DFT results

[optB88-vdW] Al10MoW (P312), substitutional tin on the aluminum site (site 1 of 5), 1 out of 30 (remark: doubtful: it includes the strain energy of another functional's geometry): substitution energy = 1.40 eV
[DFT-PBEsol] Zn2SiGeP3Sb (P1): formation energy = -0.15 eV per atom
[PET-OMat-S+D3(BJ) (machine-learned potential)] SrP4 (P21/c), neutral vacant phosphorus site (4-fold site), supercell size: 30 atoms, chemical potential limit: P-rich: formation energy = 1.02 eV
[DFT-PBEsol] Ni2SnSeS2 (C2/m): longitudinal speed of sound in a polycrystal = 4.206 km/s, transverse speed of sound in a polycrystal = 2.203 km/s, elastic Debye temperature = 285.1 K
[DFT-r2SCAN] Ca4SeTe3 (Cmmm), P substituting for Te (site 2 of 2), 16.7% P: lattice constant a = 8.780 Å, lattice constant b = 12.40 Å, lattice constant c = 4.377 Å, mean distance from the doped site to its 6 nearest neighbours = 2.964 Å, change in volume per atom = -3.503 %
[DFT-r2SCAN] SnAg5Mg6 (C2/m), neutral vacant silver site (site 3 of 3), supercell of 24 atoms: largest shift of a host atom = 0.077 Å
[vdW-DF2] Ga3B2P3Sb2 (R3m), (11-20) surface, 5.6 Å film: electron affinity = 4.86 eV
[r2SCAN+SOC] Ir, (311) facet, 13.9 Å thick film (remark: doubtful: it includes the strain energy of another functional's geometry): surface energy = 3.11 J/m²
[v2-sregTM] Ti3Sc, (001)-oriented film, ~9 Å thick ({0001} of the parent hexagonal lattice), outermost Sc replaced by La: work function = 3.30 eV
[DFT-r2SCAN] Ca3SiO4Br2 (P-1), (110) surface, 8.8 Å film: surface energy = 0.71 J/m²
[PBEsol+DMFT] tistarite (Ti2O3), (11-20) facet, 5.0 Å thick film: largest lasting moment of a d shell in the paramagnet = 0.383 μB, largest instantaneous moment of a d shell = 1.383 μB, mass enhancement of the quasiparticles = 1.494
[DFT-r2SCAN] GaInSeTe, substitutional lead on the indium site in a sheet, 1 out of 9: lattice constant a = 4.073 Å, height between the outermost atoms = 5.262 Å, mean distance from the doped site to its 4 nearest neighbours = 2.903 Å, change in area per atom = 1.010 %
[DFT-HSE06] Ge11Si (P1), neutral native germanium interstitial, supercell of 36 atoms: calculated widest gap near the Fermi level = 0.652 eV, calculated gap between filled and empty levels = 0.000 eV
[DFT (LDA)] ZrTiVN3 (P3m1), C substituting for N (next to 3 Ti and 3 V), 1 in 12 (remark: doubtful: it includes the strain energy of another functional's geometry): substitution energy = 2.34 eV
[BEEF-vdW] Bi6In12Ag (R-3), (10-11) facet, 16.2 Å thick film: density of states within about 0.2 eV of the Fermi level = 0.465 states/eV per atom
[DFT-HSE06] Cd4SeSTe2 (Pm) (remark: doubtful: it includes the strain energy of another functional's geometry): energy of mixing from Cd2SeTe and Cd2STe in the R3m structure = -0.054 meV/atom
[DFT-r2SCAN] TiHfSSe3 (Pm), 2D sheet, 1 monolayer: calculated band gap = 0.22 eV
[DFT-HSE06] La3NPBi (P21/m), (110) facet, 7.7 Å thick film: ionization potential = 3.71 eV
[r2SCAN+D3(BJ)] ZrIBr2 (Amm2), substitutional tellurium on the bromine site (site 1 of 3), 1 out of 16: substitution energy = 1.18 eV
[DFT-HSE06] Sn4IrPt3La2 (C222), neutral vacant lanthanum site, 30-atom cell, chemical potentials of the pure elements (remark: doubtful: it includes the strain energy of another functional's geometry): formation energy = 4.48 eV
[DFT-HSE06] CoIr7 (Fm-3m), substitutional aluminum on the cobalt site, 1 out of 4: density of states within about 0.4 eV of the Fermi level = 0.534 states/eV per atom, spin polarisation near the Fermi level = -7.97 %, net spin moment of the cell = 8.921 μB, largest spin moment on one atom = 2.444 μB
[DFT-HSE06] TiZr2GeO8 (P2), substitutional aluminum on the germanium site, 1 out of 4: substitution energy = -1.19 eV
[BEEF-vdW] NaGeP (P63mc), (11-20) surface, 10.9 Å film: ionization potential = 3.93 eV
[PET-OMat-S (machine-learned potential)] RhCo3 (Pm-3m): lowest optical phonon at the zone centre (negative if imaginary) = 125.5 cm⁻¹